First-principles data

When CuAsO₃ (space group #148) is calculated with HSE06 + SOC, the ratio of electrical conductivity to relaxation time at 600 K without doping is 0.011 ×10¹⁸ per Ω m s and the ratio of electrical conductivity to relaxation time at 900 K without doping is 0.24 ×10¹⁸ per Ω m s.

When holes in ordered HgTe₀.₂₅S₀.₇₅ (space group #31) is calculated with r2SCAN + SOC (remark: The undoped crystal's own electrons and holes change the coefficient by 10 μV/K or more up to 10¹⁹ per cm³ at 300 K, up to 10²⁰ at 600 K and up to 10²⁰ at 900 K, and the second set's often at heavier doping and lower temperature too. Those values, of which some even have their sign reversed, hang on the gap, and on giving electrons and holes the same relaxation time. r2SCAN usually makes a gap too narrow), the Seebeck coefficient S at T = 900 K and doping concentration 1e+18 cm⁻³ is -65 uV/K, the Seebeck coefficient S at T = 900 K and doping concentration 1e+19 cm⁻³ is -42 uV/K, the Seebeck coefficient S at T = 900 K and doping concentration 1e+20 cm⁻³ is 161 uV/K and the Seebeck coefficient S at T = 900 K and doping concentration 1e+21 cm⁻³ is 121 uV/K.

We ran DFT-r2SCAN on YCu₂Ge₂ (space group #139) and found that its √⟨u²⟩ per Cartesian component for Y at 298 K is 0.080 angstrom, its √⟨u²⟩ per Cartesian component for Cu at 298 K is 0.097 angstrom and its √⟨u²⟩ per Cartesian component for Ge at 298 K is 0.082 angstrom.

When K2AgNbS4 (space group Fddd) is calculated with r2SCAN+rVV10, the calculated min. direct gap is 2.40 eV.

When BiIn₂Se₄ (space group #126) is calculated with r2SCAN+rVV10 (remark: without LO-TO splitting), the highest optical phonon frequency at Γ is 245 1/cm.

When Zn₄MnS₅ (space group #156) is calculated with DFT-HSE06, the clamped-ion dielectric permittivity ε(∞) is 5.11, the index of refraction (n) is 2.26, the birefringence magnitude is 0.016, the R (below Eg) is 0.149 and the electronic polarizability is 27.5 Å³ per formula unit.

When LaRu₂Ge₂ (space group #139) is calculated with DFT-r2SCAN, the pressure coefficient dω/dp of the highest optical phonon is 2.6 cm-1/GPa, the Grüneisen parameter of the highest-frequency mode is 1.13, the lowest mode Grüneisen parameter γi, excluding modes below 50 cm-1 is 0.8 and the B0 is 122 GPa.

We ran DFT-r2SCAN on Mn₂SiSe₄ (space group #62) and found that its hull distance is 7 meV/atom, its cohesion energy is 3.79 eV atom⁻¹ and its crystallographic density Dx is 4.69 g cm⁻³. When it is measured, the density is 4.66 g/cm³ (orthorhombic, X-ray density).

When Ti3SnC2 MAX phase (space group P63/mmc) is calculated with PBEsol + SOC, the electron-phonon coupling strength is 0.21, the share of the total EPC constant due to the three lowest-frequency phonon branches is 9 %, the Tc is 0.00 K, the Tc (anisotropic) is 0.00 K, the γ (with electron-phonon mass enhancement) is 5.9 mJ/(K² mol of formula units) and the density of states at the Fermi level for both spins is 0.35 per eV per atom.

We ran DFT-r2SCAN on Na₄Mg(SCN)₆ (space group #163) and found that its rms vibrational amplitude of nitrogen in the c direction at 298 K is 0.180 angstrom, its root-mean-square displacement of nitrogen perpendicular to the c axis at 298 K is 0.162 angstrom, its rms vibrational amplitude of sulfur in the c direction at 298 K is 0.188 angstrom and its root-mean-square displacement of sulfur perpendicular to the c axis at 298 K is 0.163 angstrom.

We ran r2SCAN+U+rVV10 on CsNiCl₃ (cesium nickel chloride) (space group #194) (temperature: 300 K) and found that its median mean free path of heat carriers is 8.4 nm, its v_median of heat-carrying phonons is 2.1 km/s and its median heat-carrier lifetime is 3.4 ps.

We ran r2SCAN+rVV10 on Cu₂CdGeTe₂Se₂ (space group #42) (temperature: 300 K) and found that its single-grain lattice thermal conductivity κl (a axis, 100 nm grain) is 2.2 W/(m K), its b-axis κph within one 100 nm crystallite is 2.0 W/(m K) and its lattice thermal conductivity along the c axis within a single 100 nm grain is 1.5 W/(m K).

When electrons in SrAgScTe3 (space group P21/m) is calculated with HSE06 + SOC, the Seebeck coefficient S at T = 300 K and doping concentration 1e+18 cm⁻³ is -436 uV/K, the Seebeck coefficient S at T = 300 K and doping concentration 1e+19 cm⁻³ is -244 uV/K and the Seebeck coefficient S at T = 300 K and doping concentration 1e+20 cm⁻³ is -86 uV/K.

When Al₂SnO₄F₂ (space group #62) is calculated with DFT-r2SCAN, the √⟨u²⟩ per Cartesian component for Al at 0 K is 0.043 angstrom, the √⟨u²⟩ per Cartesian component for Sn at 0 K is 0.031 angstrom, the √⟨u²⟩ per Cartesian component for O at 0 K is 0.052 angstrom and the √⟨u²⟩ per Cartesian component for F at 0 K is 0.059 angstrom.

We ran r2SCAN + SOC on holes in La₃BiO₄Se₃ (space group #38) and found that its (S²σ/τ)_max at T = 300 K subject to abs(S) ≥ 100 μV/K is 25 ×10¹⁰ W/(m K² s).

We ran DFT-r2SCAN on Na₂SnTeO₆ (space group #14) and found that its clamped-ion dielectric permittivity ε(∞) is 3.86, its ionic dielectric constant ε_ion is 8.20, its index of refraction (n) is 1.97, its birefringence magnitude is 0.014, its R (below Eg) is 0.106 and its electronic polarizability is 13.3 Å³ per formula unit.